Simulation summary

| compound | symmetry | case | method | remark | result |
|---|---|---|---|---|---|
| Al3B2P5 | I-4m2 | - | TASK | - | hole conductivity effective mass (directional harmonic mean) 0.397 m0 |
| tetragonal SrAg<sub>3</sub>Ga | No. 107 | - | MACE-MPA-0 (machine-learned potential) | doubtful: it relaxed to a cell whose proportions differ from the given one's by over 8% | formation energy from the elements -0.25 eV per atom |
| Zn3HgS2Se2 | R3m | - | Stillinger-Weber (force field) | without LO-TO splitting | top zone-centre optical mode 432 1/cm |
| MnSeTe | P3m1 | - | HSE06 | - | calculated E<sub>g</sub> 0.00 eV |
| hexagonal SrAuAs | No. 187 | +2.4% biaxial strain in the (0001) plane, other dimensions held | LDA | - | mean density of states in a window of roughly ±0.2 eV centred on E<sub>F</sub> 0.215 states/eV per atom; Fermi velocity averaged over the Fermi surface 3.747 10⁵ m/s; energy relative to the unstrained structure 18.01 meV/atom; mean in-plane stress σ<sub>∥</sub> (positive = tensile) 4.846 GPa |
| rhombohedral KNaSrCaBr<sub>6</sub> | No. 146 | - | rMS-RPBEl | - | calculated E<sub>g</sub> 5.53 eV |
| triclinic Ca<sub>8</sub>Sn<sub>3</sub>GeP<sub>8</sub> | No. 1 | - | PET-OMat-S (machine-learned potential) | - | softest optical mode frequency at q = 0 (negative if unstable) 47.95 1/cm |
| K3MnCl5 | I4/mcm | - | r2SCAN | - | elastic modulus C<sub>44</sub> 12.13 GPa; largest local magnetic moment (spin contribution) 4.374 μB; VRH Poisson's ratio 0.266; speed of sound (longitudinal, polycrystalline) 3.519 km/s; polycrystalline shear wave velocity 1.987 km/s; θ<sub>D</sub>^el 216.2 K |
| triclinic Cd<sub>2</sub>Be<sub>4</sub>Se<sub>3</sub>S<sub>3</sub> | No. 1 | - | HSE06 | - | calculated E<sub>g</sub> 3.56 eV |
| CrRuCo4Al2 | R-3m | - | PBEsol | - | softest optical mode frequency at q = 0 (negative if unstable) 139.1 1/cm |
| rhombohedral Nb<sub>2</sub>GeSe<sub>2</sub> | No. 166 | -2.4% uniaxial strain along [1-100] | rev-vdW-DF2 | - | cell volume per atom 20.4 Å^3/atom |
| rhombohedral Ga<sub>7</sub>AlN<sub>2</sub>Sb<sub>6</sub> | No. 160 | - | r2SCAN | - | formation energy from the elements 0.01 eV per atom |
| monoclinic SrPdP<sub>6</sub> | No. 12 | - | SOGGA | - | cell volume per atom 20.0 Å^3/atom |
| tetragonal Nb<sub>2</sub>MnIn | No. 123 | - | PBEsol | - | formation energy from the elements -0.03 eV per atom |
| rhombohedral HgReF<sub>6</sub> | No. 148 | - | r2SCAN | - | mean density of states in a window of roughly ±0.2 eV centred on E<sub>F</sub> 0.804 states/eV per atom; degree of spin polarisation around E<sub>F</sub> 99.99 %; largest local magnetic moment (spin contribution) 1.064 μB |
| orthorhombic ordered MgS<sub>0.25</sub>Se<sub>0.75</sub> | No. 38 | +3.6% biaxial strain in the (001) plane, other dimensions held | r2SCAN | - | hole conductivity effective mass (directional harmonic mean) 0.686 m0; energy relative to the unstrained structure 21.15 meV/atom; mean in-plane stress σ<sub>∥</sub> (positive = tensile) 3.515 GPa |
| C4H3BrN2 | P21/c | - | LDA | - | calculated direct band gap 3.173 eV |
| triclinic Ga<sub>4</sub>Al<sub>3</sub>As<sub>7</sub> | No. 1 | - | SevenNet-0+D3(BJ) (machine-learned potential) | without LO-TO splitting | top zone-centre optical mode 323 1/cm |
| monoclinic Cu<sub>2</sub>AuIn<sub>4</sub> | No. 12 | - | PBEsol | - | θ<sub>D</sub>^el 211.9 K |
| MgZnSn2P4O16 | C2/m | +3% biaxial strain in the (001) plane | PBEsol | - | calculated direct band gap 2.657 eV |
| Y6Ga2O | Fm-3m | - | HSE06 | - | mean density of states in a window of roughly ±0.2 eV centred on E<sub>F</sub> 0.670 states/eV per atom |
| monoclinic In<sub>3</sub>AsS<sub>3</sub> | No. 8 | -2.25% biaxial strain in the (010) plane, other dimensions held | vdW-DF-cx | - | calculated E<sub>g</sub> 0.41 eV |
| tetragonal Pb<sub>2</sub>Ca<sub>2</sub>Sb<sub>2</sub>Se | No. 139 | - | GLLB-SC | - | conduction-band effective mass 0.40 m0 |
| orthorhombic Cr<sub>2</sub>RuPt | No. 47 | - | r2SCAN | - | crystal density 12.86 g/cc; average nearest-neighbor distance 2.623 angstrom; cell length a 3.669 angstrom; cell length b 3.751 angstrom; c-axis length 3.756 angstrom; average of the 12 shortest interatomic distances from the Cr site 2.634 angstrom |
| rhombohedral NaVS<sub>2</sub> | No. 160 | +1% uniaxial strain along [11-20] | LDA | not the ground state | mean density of states in a window of roughly ±0.2 eV centred on E<sub>F</sub> 1.012 states/eV per atom; Fermi velocity averaged over the Fermi surface 0.915 10⁵ m/s; degree of spin polarisation around E<sub>F</sub> 97.37 %; largest local magnetic moment (spin contribution) 2.132 μB |
| monoclinic Ti<sub>2</sub>Si<sub>2</sub>O<sub>7</sub> | No. 12 | - | r2SCAN | doubtful: it relaxed to a cell whose proportions differ from the given one's by over 8% | cell volume per atom 11.0 Å^3/atom |
| trigonal Pb<sub>2</sub>As<sub>2</sub>S<sub>3</sub>Po<sub>2</sub> | No. 164 | - | rVV10 | - | bulk modulus B 45 GPa |
| trigonal BaPbAu<sub>2</sub>As<sub>2</sub> | No. 164 | -0.8% biaxial strain in the (11-20) plane | PBEsol | - | mean density of states in a window of roughly ±0.2 eV centred on E<sub>F</sub> 0.155 states/eV per atom; energy relative to the unstrained structure 1.064 meV/atom; mean in-plane stress σ<sub>∥</sub> (positive = tensile) -0.850 GPa |
| Hf3V3GeSi2 | P-62m | - | PBEsol | - | net magnetization 0.17 μ_B/atom |
| triclinic C<sub>10</sub>H<sub>14</sub>N<sub>4</sub>NiO<sub>10</sub> | No. 2 | at 2 GPa | HSE06 | - | conduction-band effective mass 5.58 m0 |
| tetragonal MnRh<sub>5</sub>Cu<sub>2</sub> | No. 139 | +1.6% biaxial strain in the (100) plane, other dimensions held | HSE06 | - | net magnetization 0.39 μ_B/atom |
| trigonal Y<sub>2</sub>CAt<sub>2</sub> | No. 164 | on the lattice of In2CAt2 | HSE06+D3(BJ) | - | calculated direct band gap 1.415 eV |